Al replacing Zr adjacent to Ta replacing Zr (Al_Zr–Ta_Zr) in m-zirconia (charge +1, spin 1/2, about C1 symmetry, nucleus: Zr with 7 O at 2.04 to 2.36 Å, 2.36 Å from the atom with the most spin) was studied in hybrid DFT (HSE06) (remark: a lower, rearranged state exists; the isotropic part is numerically unsure by about 3 MHz; the isotropic part lacks core polarization), where its zirconium-91 principal hyperfine coupling (smallest in magnitude) equals 7.91 MHz, its zirconium-91 principal hyperfine coupling (intermediate in magnitude) equals 8.34 MHz and its largest-magnitude principal value of the ⁹¹Zr hyperfine tensor equals 9.92 MHz.